Simulation summary

formula	symmetry	system	theory	remark	result
amorphous In-Ga-Zn-O (In:Ga:Zn = 2:3:1)	-	Ga atom (bonded to 4 O; 3.97 Å from the defect) at interstitial H (charge -1; as H on metal; nearest metals Zn at 1.6 Å, Zn at 1.8 Å, In at 2.6 Å, Ga at 3.1 Å and Ga at 3.4 Å)	DFT-r2SCAN	not checked against measurements; a learned potential made the glass; usually not the lowest form at this charge; includes a lasting rearrangement of the glass; without the cell's charged background, about 0.2 eV higher per unit of positive charge; with the core hole its sign may differ	initial-state Ga 1s binding-energy shift (relative to its element's mean in the defect-free film) 0.27 eV; initial-state Ga 1s binding-energy shift (relative to the same atom without the defect) 0.00 eV
trisilylamine adsorbed on bare hexagonal La2O3(0001)	-	molecular adsorption, coverage 0.83 nm⁻²	RPBE-D3//r²SCAN+rVV10	not checked against measurements	adsorption energy (negative if bound) -0.56 eV
near-interface trivalent silicon (two Si back bonds, one O back bond), SiO2 on Si(001)	-	1.2 Å into the Si from interface 1, total charge 0, reaction: Si-Cl + H2O → Si-OH + HCl	RPBE + transition-state theory with a kT/h prefactor	one path at one site in one model; an end point may not be fully relaxed; not checked against measurements	log10 of the zero-point-corrected forward rate per second (at 125 °C) -5.8; log10 of the zero-point-corrected forward rate per second (at 400 °C) 2.1
clean Al(111)	-	surface Al atom (bonded to 8 Al, and to C of the adsorbate; 0.3 Å above the adsorbate-free surface's top heavy atom) beside intact adsorbed hexafluorobutadiene, areal coverage of 0.91 per square nanometer	r²SCAN on r²SCAN+rVV10 geometries	at best metastable, as a reacted form is lower	Bader charge of Al (ground state) 0.76 e; Bader charge of Al (with the core hole, counting its charge) -0.60 e
molybdenum (Mo)	Im-3m	Si_Mo–F_Mo pair (with F off-center), 108-site supercell, pair separation 3.34 Å, lattice-site separation 2.73 Å, 1 common host neighbor, F coordinated by 5 Mo	DFT-r2SCAN	-	change in the relaxation volume on pairing 0.2 Å³; largest displacement of a host atom 0.10 Å; Bader charge of Si -0.54 e; shortest Si-Mo distance 2.70 Å; displacement of Si off the lattice site 0.09 Å; Bader charge of F -0.80 e
palladium silicide (Pd2Si)	P-62m	Sc dopant on a Pd site (ScPd), lowest of the nonequivalent sites, elemental-reference or zero-vacancy-energy bounds for the rich limits, equilibrium with other compounds disregarded	RPBE on r²SCAN geometries	not checked against measurements	solution energy (Pd-rich, Sc from bulk Sc) -0.79 eV; solution energy (Si-rich, Sc from bulk Sc) -1.78 eV
HfZrO4	Pc	F on O's site next to La on Zr's site, polar orthorhombic phase, Hf and Zr in alternate (001) planes, charge -1, spin 1/2, on the O site with 1 Hf and 2 Zr at a mean 2.11 Å, about C1 symmetry, nucleus: Zr with 7 O at 2.07 to 2.22 Å, 3.3 Å from the atom with the most spin	DD-PBE0 on HSE06 geometries	this charge is never the stable one	net spin on the atom (in its Voronoi cell) 0.100 electrons
As diffusion along the Σ11 (113)[1-10] symmetric tilt grain boundary in fcc Ir	-	-	DFT-r2SCAN	this method missed its lab check	energy of the substitutional As above the most stable state of As there 0.00 eV; energy of the pair of substitutional As and a vacancy on Ir sites above the most stable state of As there 0.67 eV
GaF3 bulk phase	R-3c	etch reaction GaF3(s) + 3 H2O(g) → Ga(OH)3(g) + 3 HF(g)	HSE06-D3(BJ)//r²SCAN+rVV10	only r2SCAN+rVV10 has a lab check's verdict	overall reaction energy per atom removed 3.14 eV
the reaction TaH3(cyclo[CCHCHCHCH])(Cp)* → TaH3(Cp)* + cyclo[CCHCHCHCH]* on N-terminated ε-TaN(10-11)	-	-	harmonic transition-state theory on optB88-vdW//rev-vdW-DF2	the same calculation in rev-vdW-DF2 missed its lab check on barriers; an adsorbate's ring lies on the surface, and has nearly left its metal; the saddle has no imaginary mode on a rigid slab; the barrier may be too low, as DFT didn't follow the whole path	log10 of the forward rate constant in s⁻¹ (200 °C) 1.3; log10 of the forward rate constant in s⁻¹ (300 °C) 3.6; log10 of the forward rate constant in s⁻¹ (400 °C) 5.1
Si vacancy near the heterointerface of Si0.5Ge0.5 coherently grown on Si(001)	-	7.5 Å into the Si from interface 1, at a site bonded to 4 Si	HISS	one site in one model; one charge is only metastable; the same calculation in HSE06 missed its lab check	transition level above valence band of Si0.5Ge0.5 (+2/+1) -0.34 eV; transition level above valence band of Si0.5Ge0.5 (+1/0) -0.08 eV
α-quartz SiO2	P3221	interstitial F, net spin 1 μB at charge 0 and 0 μB at charge -1	DFT-HSE06	-	transition level above valence band (0/-1) 2.06 eV; transition level below conduction band (0/-1) 5.77 eV